Formula; System; Theory; Remark; Result
C–O bond cleavage in chemisorbed CO, leaving C and O adatoms on Ir(211); -; rev-vdW-DF2; not checked against measurements; reaction energy (each species adsorbed separately) 0.77 eV
clean (0001) facet of Ru; "reaction HfCp(NMe2)3 → C11H22HfN3* + H* (by C-H scission; HfCp(NMe2)3 = (cyclopentadienyl)tris(dimethylamido)hafnium) at a full inhibitor layer of methanethiol (bound by MeSH → CH3S* + ½ H2; 6.3 per nm²), 1.57 nm² cell"; r2SCAN+rVV10; "not checked against measurements; a product has no bond to the surface, and might desorb; the inhibitors move aside, over an unknown barrier"; reaction energy (from the separated reactants to the adsorbed products) 0.71 eV
clean (110) facet of Mo; "reaction MoO2Cl2 → MoO2Cl* + Cl* at a full inhibitor layer of trimethoxy(propyl)silane (bound by Si(nPr)(OMe)3 → SiC5H13O2* + CH2O* + ½ H2; 2.0 per nm²), less one molecule per cell,, 1.54 nm² cell"; rev-vdW-DF2//r2SCAN+rVV10; not checked against measurements; reaction energy (from the separated reactants to the adsorbed products) -5.07 eV
amorphous SiO2 with 4.1 OH per nm²; "reaction O-[C2H6ClSi]* + MoO2Cl2 → O-MoOCl2(O[C2H6ClSi])* at a full inhibitor layer of dichlorodimethylsilane (bound by SiMe2Cl2 + H* → SiC2H6Cl* + HCl; 2.8 per nm²), less one molecule per cell,, 1.45 nm² cell"; ωB97M-V//r2SCAN+rVV10; "not checked against measurements; one patch of a glass that a learned potential made; the slab has a lower form"; reaction energy (from the separated reactants to the adsorbed products) -0.36 eV
the reaction SiH3N(C(CH3)(NCH(CH3)2))(CH(CH3)2)* → SiH2N(C(CH3)(NCH(CH3)2))(CH(CH3)2)* + H* on Ni-terminated δ-Ni2Si(100) (axes b < a < c); -; rev-vdW-DF2; not checked against measurements; reaction energy (each species adsorbed separately) -0.37 eV
the reaction CCHCHCHCCCH2CO* → CH2CCCHCHCHC* + CO* on Rh(211); -; r2SCAN+rVV10//rev-vdW-DF2; "not checked against measurements; the slab's lower magnetic state isn't used"; reaction energy (each species adsorbed separately) -0.92 eV
the reaction CHNH* → HCN* + H* on N-terminated ε-TaN(10-11); -; rev-vdW-DF2; not checked against measurements; reaction energy (each species adsorbed separately) -0.45 eV
MoO(NH3)Cl3(ad) → MoO(NH2)Cl3(ad) + H(ad) on β-Mo2N(001) (Mo/N-terminated); -; r2SCAN+rVV10//rev-vdW-DF2; this method puts whole depositions too far uphill; reaction energy (each species adsorbed separately) -0.13 eV
amorphous MoO3 with 4.1 × 10¹⁴ OH/cm² (model of Mo native oxide); "reaction [C4H9S]* + Hf(NMe2)4 → NMe2* + [C4H9S]Hf(NMe2)3 (Hf(NMe2)4 = tetrakis(dimethylamido)hafnium) at a full inhibitor layer of butanethiol (bound by BuSH + OH* → C4H9S* + H2O; 4.1 per nm²), less one molecule per cell,, 1.46 nm² cell"; HSE06-D3(BJ)//r2SCAN+rVV10; "not checked against measurements; one patch of a glass that a learned potential made"; reaction energy (from the separated reactants to the separated products) 1.05 eV
amorphous HfO2 surface bearing 6.7 OH groups per nm²; reaction HCOOH → O2CH* + H* (by O-H scission), 1.19 nm² cell; ωB97M-V//r2SCAN+rVV10; "not checked against measurements; one patch of a glass that a learned potential made; other bonds change too"; reaction energy (from the separated reactants to the adsorbed products) -1.46 eV
the reaction AlH(CH3)Cl* → Al(CH3)Cl* + H* on Al-terminated γ-TiAl(110); -; rev-vdW-DF2; this method puts whole depositions too far uphill; reaction energy (each species adsorbed separately) -0.50 eV
elementary step SiHCl2* → SiCl2* + H* on the Si-terminated (210) surface of TiSi (cell with b < c < a); -; RPBE//rev-vdW-DF2; not checked against measurements; reaction energy (each species adsorbed separately) 0.23 eV
elementary step CH2OH* + * → CHOH* + H* on Cu(111); -; r2SCAN+rVV10//rev-vdW-DF2; not checked against measurements; reaction energy (each species adsorbed separately) 0.43 eV
elementary step NH* + O* → OH* + N* on Al3Sc(111) with mixed Al/Sc termination; -; rev-vdW-DF2; not checked against measurements; reaction energy (each species adsorbed separately) 1.52 eV
reaction H2* → 2 H* on Si-terminated hexagonal MoSi2(10-11); -; r2SCAN+rVV10//rev-vdW-DF2; not checked against measurements; reaction energy (each species adsorbed separately) -1.06 eV
the reaction CHOH* → COH* + H* on Si-terminated CoSi2(111); -; RPBE//rev-vdW-DF2; not checked against measurements; reaction energy (each species adsorbed separately) 0.30 eV